First-principles data

When Sc3GaN4 (No. 12) is calculated with PBEsol, the E_form is -1.55 eV/atom.

We ran PET-OMat-S (machine-learned potential) on RhAl2 (Fm-3m) and found that its E_form is -0.68 eV/atom.